Simulation summary

1. monoclinic K4Sc2In2PO7 (Cm), dopants on nearby sites: MS-B86bl (remark: doubtful: it includes the strain energy of another functional's geometry) pair interaction energy (negative = attractive) -2.179 eV
2. Mg4Cd4S2AsTe5 (P2), middle pair: DFT-PBEsol pair interaction energy (negative = attractive) -0.005 eV
3. orthorhombic Zr2AlFe7Au2 (Cmm2), dopants on nearby sites: SevenNet-l3i5 (machine-learned potential) pair interaction energy (negative = attractive) 0.078 eV
4. orthorhombic Sc4B7C (Cmmm), dopants on nearby sites: MS-B86bl (remark: doubtful) pair interaction energy (negative = attractive) 0.583 eV
5. Sr4Sn2PO7 (Cm), close pair: DFT (LDA) (remark: doubtful: it includes the strain energy of another functional's geometry) pair interaction energy (negative = attractive) -3.833 eV
6. monoclinic La4Pt2Pd6Al7Ni (C2), dopants on nearby sites: r2SCAN+SOC (remark: doubtful: it includes the strain energy of another functional's geometry) pair interaction energy (negative = attractive) -0.046 eV
7. triclinic InSn5Ge6Si4 (P1), two solute atoms far from each other: DFT-PBEsol (remark: doubtful: the reference from which the result counts may be unsound) pair interaction energy (negative = attractive) 0.165 eV
8. orthorhombic Ti4Nb4Mo7Pb (Cmmm), middle dopant pair: DFT-PBEsol (remark: doubtful) pair interaction energy (negative = attractive) -0.007 eV
9. Ba2Pd4SbS7 (P1), far pair: hybrid DFT (HSE06) (remark: doubtful: it includes the strain energy of another functional's geometry) pair interaction energy (negative = attractive) -1.146 eV
10. triclinic Mg2Al4Ti2SO11 (P1), middle dopant pair: BEEF-vdW (remark: doubtful: it includes the strain energy of another functional's geometry) pair interaction energy (negative = attractive) -0.678 eV
11. triclinic Fe11Ni2Co2Pt (P1), dopants on nearby sites: DFT-PBEsol (remark: doubtful: the reference from which the result counts may be unsound) pair interaction energy (negative = attractive) -0.074 eV
12. monoclinic Mg4Pd9AuP4 (Cm), two solute atoms far from each other: PET-MAD-S 1.6 (machine-learned potential) pair interaction energy (negative = attractive) 0.625 eV
13. triclinic Ir2W2PO9 (P1), dopants on nearby sites: DFT (r2SCAN) (remark: doubtful: the cells may differ in a second way, such as a distortion that only some of them made, so their differences needn't come from the stated change) pair interaction energy (negative = attractive) -1.036 eV
14. CoNi6Ge (Cm), close pair: PET-OMat-S (machine-learned potential) pair interaction energy (negative = attractive) 0.089 eV
15. triclinic Ca2Co4Ga5Ge (P1), two solute atoms far from each other: DFT (LDA) (remark: doubtful: it includes the strain energy of another functional's geometry) pair interaction energy (negative = attractive) -0.144 eV
16. triclinic Na6Ca3Ge3Se2Br16 (P1), two solute atoms far from each other: DFT (LDA) (remark: doubtful: it includes the strain energy of another functional's geometry) pair interaction energy (negative = attractive) -0.308 eV
17. triclinic Mo4MgAl19 (P1), middle dopant pair: PET-OMat-S (machine-learned potential) pair interaction energy (negative = attractive) 0.086 eV
18. monoclinic Rb5RaK4Cu2Sb4 (Cm), middle dopant pair: DFT (r2SCAN) (remark: doubtful: it includes the strain energy of another functional's geometry) pair interaction energy (negative = attractive) 0.031 eV
19. Mo6S7Br (P1), middle pair: DFT-PBEsol pair interaction energy (negative = attractive) 0.736 eV
20. monoclinic ZnIn6P5As2 (C2), two solute atoms far from each other: DFT (LDA) (remark: doubtful: it includes the strain energy of another functional's geometry) pair interaction energy (negative = attractive) 0.050 eV
21. Ti4TaW13 (Cm), middle pair: vdW-DF-cx (remark: doubtful: it includes the strain energy of another functional's geometry) pair interaction energy (negative = attractive) 0.029 eV
22. triclinic In7PbO12 (P1), dopants on nearby sites: MACE-MPA-0+D3(BJ) (machine-learned potential) pair interaction energy (negative = attractive) 0.068 eV
23. triclinic Ta2PTe7I2 (P1), dopants on nearby sites: HSE06+D3(BJ) (remark: doubtful: it includes the strain energy of another functional's geometry) pair interaction energy (negative = attractive) -0.672 eV
24. triclinic Lu2V2SeO7 (P1), two solute atoms far from each other: DFT (r2SCAN) (remark: doubtful) pair interaction energy (negative = attractive) -0.653 eV